Computed values

Task: estimate the DFT (r2SCAN) result for the (110) face of Ir4PtAl5 [P4/mmm] (thickness t = 8.3 Å).
Answer: electronic density of states near the Fermi level (within about 0.2 eV) 0.477 states/eV per atom